With HSE06, we obtain for the neutral C interstitial (Cᵢ) in FeZr₂Si₂ [C2/m] (30-atom host supercell, chemical potentials taken from the elemental phases) (remark: doubtful: it includes the strain energy of another functional's geometry) a formation enthalpy of 1.01 eV.
Calculations on GaZnRh₄Sc₂ [P4/mmm] with BEEF-vdW yield an atomic volume of 15.3 Å3/atom.
With r²SCAN, we obtain for the (010) face of HgMg₂Se₃ [Cc] (thickness t = 19.1 Å) a surface energy σ of 0.37 J m-2.
Calculations on the (100) face of Nb₂Ta₂HfC₅ [C2/m] (thickness t = 10.6 Å) with r2SCAN+SOC yield an average DOS within approximately ±0.2 eV of the Fermi level of 0.337 states/eV per atom.
With LDA, we obtain for a P-on-C substitution (PC) (site 1 of 3) in Si₄C₃Ge [Pmn2₁] (1/12 substitution) (remark: doubtful: it includes the strain energy of another functional's geometry) a substitution energy E_sub of 1.43 eV.
Calculations on the (100) face of Ta₄N₅ [I4/m] (thickness t = 13.6 Å) with r²SCAN yield a vacuum work function of 2.86 eV.
Calculations on a La-on-Y substitution (LaY) in TaYN₂ [P6₃/mmc] (1/8 substitution) with PBEsol yield a unit-cell edge length a of 3.163 angstrom, a cell length c of 11.08 angstrom, an average distance from the dopant site to its 6 nearest neighbors of 2.441 angstrom and a ΔV/V (per-atom volumes) of 1.439 %.
With BEEF-vdW, we obtain for Pt₂WTa₅ [P4̄m2] a formation energy per atom of -0.30 eV atom⁻¹.
Calculations on the (001) face of PdRb₂H₂ [I4/mmm] (thickness t = 19.0 Å) with MACE-MPA-0 (machine-learned potential) yield a surface energy σ of 0.12 J m-2.
Calculations on Y2RhAl4Ge2 [I4/mmm] with PBEsol yield an elastic constant C33 of 204.8 GPa, an elastic constant C44 of 55.18 GPa, a Poisson's ratio (Voigt–Reuss–Hill average) of 0.244, a polycrystalline longitudinal sound velocity of 5.824 km/s, a polycrystalline shear wave velocity of 3.389 km/s and a θ_D from elastic constants of 421.5 K.
Calculations on CoVMn₂Mo₂ [C2/m] with WC yield an atomic volume of 12.3 Å3/atom.
Calculations on TaSi3Ge4 [P-43m] with BEEF-vdW yield an average DOS within approximately ±0.4 eV of the Fermi level of 0.513 states/eV per atom, a Voigt–Reuss–Hill shear modulus of 26.38 GPa, a Hill Young's modulus E_H of 69.99 GPa, a maximum phonon frequency at Γ (simulation cell) of 347.2 cm⁻¹, a mixing energy relative to SiGe and TaGe in the F4̄3m structure of 137.6 meV atom⁻¹ and a Poisson's ratio (Voigt–Reuss–Hill average) of 0.327.
Calculations on an Au-on-Ag substitution (AuAg) in AgCo₃ [P6̄m2] (1/9 substitution) with PBEsol yield a substitution energy E_sub of -0.20 eV.
Calculations on IrRuLaAs₂ [I4̄m2] with OFR2 yield an average DOS within approximately ±0.4 eV of the Fermi level of 0.540 states/eV per atom.
With r²SCAN, we obtain for the (110) face of B₂PAs [I4̄2d] (thickness t = 8.2 Å) an electron affinity of 4.88 eV.
Calculations on a Ru-on-Ir substitution (RuIr) (next to 1 Au and 6 La) in AuCoIr₂La₆ [R3] (1/6 substitution) with r²SCAN yield a substitution energy E_sub of 1.21 eV.
With SCAN+rVV10, we obtain for a neutral Ga vacancy (VGa) in AlGaZr₄ [P4/mcc] (supercell size: 24 atoms) an average DOS within approximately ±0.4 eV of the Fermi level of 1.053 states/eV per atom.
Calculations on K₈BC₇ [C222] (closely spaced impurity pair) with PBEsol yield a net spin magnetization integrated over the cell of 2 μ_B, a largest single-site spin moment (m_max) of 0.291 μ_B and a pairwise interaction energy ΔE_int (positive = repulsive) of -0.799 eV.
With r²SCAN, we obtain for a (110)-oriented film of Fe₄Ge (~9 Å thick, outermost Fe replaced by Co) a net magnetic moment μ of 1.92 μB/atom.
Calculations on NaCdPS4 [I-4] with MACE-MPA-0 (machine-learned potential) yield an atomic volume of 26.9 Å3/atom.
Calculations on a Na-on-Zr substitution (NaZr) in ZrHfB₄ [P6/mmm] (1/4 substitution) with r2SCAN+D3(BJ)-ATM yield a substitution energy E_sub of 4.46 eV.
With HSE06, we obtain for the (101) face of SnGa₆ [P4/nbm] (thickness t = 11.8 Å) a computed bandgap of 0.00 eV.
With r²SCAN, we obtain for a Cd-on-Ag substitution (CdAg) (site 1 of 3) in Ag₅Pt₃ [R3̄m] (1/20 substitution) a substitution energy E_sub of -0.55 eV.
With r²SCAN, we obtain for AlGa₅As₅Sb [Pm] a computed largest energy gap near the Fermi level of 0.673 eV and a computed energy gap between occupied and unoccupied states of 0.673 eV.